{"compound": "Ti3Pd5", "space_group": "#123", "system": "+2.4% uniaxial strain parallel to [100]", "method": "HSE03", "calculated band gap [eV]": 0.00}
{"compound": "La2Ru3CoIn4", "space_group": "#115", "method": "optB88-vdW", "calculated band gap [eV]": 0.00}
{"compound": "CsIn3", "space_group": "#119", "system": "-0.5% uniaxial strain parallel to [001]", "method": "DFT (LDA)", "density of states within about 0.4 eV of the Fermi energy [states/eV per atom]": 0.181}
{"compound": "SrLaFeSnO6", "space_group": "#7", "method": "DFT-r2SCAN", "remark": "not the ground state", "V/N [Å3/atom]": 12.8}